Calculated properties

## Ti₅Pt₃ in #229
GGA-PBEsol results
energy of formation: -0.73 eV per atom

## SrSbAsO₆ in #149
LAK results
energy of formation: -2.10 eV per atom

## Ge₂Si in #225
rev-vdW-DF2 results
energy of formation: 0.43 eV per atom

## YAu4CuGa2 in P4/mmm
r2SCAN meta-GGA results
energy of formation: -0.35 eV per atom

## Al2BAs2Sb in Imm2
DFT-LDA results
energy of formation: -0.14 eV per atom

## MoNbV₄ in #216
PET-OMat-S (machine-learned potential) results
energy of formation: -0.05 eV per atom

## AlInP₂ in #8
GGA-PBEsol results
energy of formation: -0.38 eV per atom

## Ta₃Nb₃Pt₂ in #155
LAK results
remark: doubtful: it includes the strain energy of another functional's geometry
energy of formation: -0.47 eV per atom

## TlAsS₂ in #160
DFT-LDA results
energy of formation: -0.32 eV per atom

## RhAu₂Zn₄ in #139
DFT-LDA results
remark: doubtful: it includes the strain energy of another functional's geometry
energy of formation: -0.27 eV per atom

## K₂TeBr₄I₂ in #87
MACE-MPA-0 (machine-learned potential) results
energy of formation: -1.11 eV per atom

## Cs₂LiInI₄ in #10
mBEEF results
remark: doubtful: it relaxed to a cell whose proportions differ from the given one's by over 8%
energy of formation: -1.35 eV per atom